First-principles data

triclinic C₁₂H₁₄Cl₄N₄O₂Pt (space group P-1, no. 2), pressure: 3 GPa; r2SCAN+D3(BJ) (remark: doubtful); hole mass (harmonic mean over directions): 4.109 m_e
tetragonal FeVSrP₂ (space group I-4m2, no. 119); PET-OMat-S (machine-learned potential); lowest optical phonon at the zone centre (negative if imaginary): 114.0 cm⁻¹
rhombohedral Zr₂Al₄C₅ (space group R-3m, no. 166), +0.5% axial strain in the [1-100] direction; DFT (r2SCAN); density of states within about 0.4 eV of the Fermi level: 0.152 states/eV per atom; energy relative to the unstrained cell: 0.317 meV/atom; uniaxial stress, positive in tension: 1.733 GPa
trigonal Ga₂CuNi₃Hf₂ (space group P3m1, no. 156), +0.75% axial strain in the [0001] direction; DFT (r2SCAN); volume: 14.3 Å³ per atom
hexagonal NiSrO₃; revM06; onset of strong absorption (10 per μm): 5.456 eV; reflectance at 589 nm: 14.11 %; refractive index at 589 nm: 2.203; extinction coefficient at 589 nm: 0.000; refractive index at 193 nm: 2.448; extinction coefficient at 193 nm: 1.574
tetragonal Tl₅Ag (space group P4/mmm, no. 123); OFR2 (remark: doubtful: it includes the strain energy of another functional's geometry); formation energy: 0.06 eV per atom
orthorhombic ZrHf₃As₄O₂ (space group Amm2, no. 38); MACE-MPA-0 (machine-learned potential); volume: 28.3 Å³ per atom
cubic LiNiMg₂ (space group Fm-3m, no. 225); r2SCAN-L; density of states within about 0.2 eV of the Fermi level: 0.478 states/eV per atom; mean Fermi velocity: 6.548 10⁵ m/s
tetragonal Al₄Mo₃ (space group I4/mmm, no. 139); DFT (r2SCAN); lattice constant a: 3.205 Å; lattice constant c: 20.71 Å; density: 6.181 g/cm³; mean distance to the nearest neighbour: 2.684 Å
tetragonal Al₄Au₃Ba₂As (space group P-4m2, no. 115); DFT (PBEsol); lowest optical phonon at the zone centre (negative if imaginary): 37.93 cm⁻¹
trigonal CrCdKBr₆ (space group P312, no. 149), -1% equibiaxial strain in (0001); DD-PBE0; largest spin moment on one atom: 3.048 μB
monoclinic Sn₂SeTe (space group Cm, no. 8), +1% axial strain along [100] at fixed cross-section; r2SCAN+rVV10; mean distance to the nearest neighbour: 2.805 Å; shortest distance from Te to its first shell of neighbours: 2.976 Å; longest distance from Te to its first shell of neighbours: 3.374 Å
monoclinic Ag₂Mn₂AsS₆ (space group C2/m, no. 12), antiferromagnetic order between adjacent (100) planes; DFT (r2SCAN); density of states within about 0.4 eV of the Fermi level: 0.454 states/eV per atom; largest spin moment on one atom: 3.068 μB
triclinic C₁₃H₁₇I₂N₅O₂Pt (space group P-1, no. 2); HSE06+D3(BJ); computed band gap: 2.88 eV
monoclinic AlGaBSb₃ (space group Cc, no. 9), P1 configuration, 71% heteroatomic pairs; DFT (PBEsol); hole mass (harmonic mean over directions): 0.147 m_e; shear modulus (Hill average): 40.27 GPa; Young's modulus (Hill average): 100.1 GPa; highest zone-centre vibration of the computed cell: 533.8 cm⁻¹; energy relative to the Cm order: -19.81 meV/atom; Poisson's ratio (Hill average): 0.243
trigonal Al₂Nb₄CN (space group P-31m, no. 162); DFT (PBEsol); computed band gap: 0.00 eV
tetragonal Al₄Ni₂CoTa (space group P4/mmm, no. 123); PET-OMat-S (machine-learned potential); elastic constant C44: 101.5 GPa; Poisson's ratio (Hill average): 0.303; longitudinal speed of sound in a polycrystal: 5.716 km/s; transverse speed of sound in a polycrystal: 3.036 km/s; elastic Debye temperature: 426.1 K
cubic Ni₄IrW (space group F-43m, no. 216); DFT (r2SCAN); density of states within about 0.2 eV of the Fermi level: 1.028 states/eV per atom
cubic CoCa₃O (space group Pm-3m, no. 221), magnetic ordering: 120° spiral; hybrid DFT (HSE06) (remark: doubtful); energy relative to the parallel start: 45.28 meV per Co atom
Rb3TcO4 (space group I-42m), +1% uniaxial strain along [100]; DFT (r2SCAN) (remark: doubtful); hole mass (harmonic mean over directions): 5.664 m_e
orthorhombic Mn₄ScLuC₄ (space group F222, no. 22); MVS; density of states within about 0.2 eV of the Fermi level: 0.734 states/eV per atom
L21-AlNi₂Ti, (001) in-plane biaxial strain of +1.6%, no out-of-plane cell relaxation; DFT (PBEsol); density of states within about 0.2 eV of the Fermi level: 0.872 states/eV per atom; mean Fermi velocity: 2.957 10⁵ m/s; energy relative to the unstrained cell: 7.175 meV/atom; mean in-plane stress, positive in tension: 5.803 GPa
L12-ordered Pt₃Co, +1% axial strain in the [001] direction; PBEsol+DMFT; largest lasting moment of a d shell in the paramagnet: 1.676 μB; largest instantaneous moment of a d shell: 1.946 μB; mass enhancement of the quasiparticles: 3.323
tetragonal NiCuO₂ (space group I4₁22, no. 98); hybrid DFT (HSE06); computed band gap: 0.00 eV [experiment: NiCuO2 (phase not stated): band gap = 2.4 eV (sol-gel film, grain size 115 nm)]